First-principles data

1. Co-Pd-Al compound Co2PdAl3 [P4/mmm, #123], (110)-oriented surface, slab thickness = 4.0 Å: hybrid DFT (HSE06) calculated energy band gap 0.0 eV
2. Y-Ru-Ni compound Y3Ru2Ni [P4/mmm, #123]: DFT-PBEsol (remark: without LO-TO splitting) highest optical phonon frequency at Γ 216 cm-1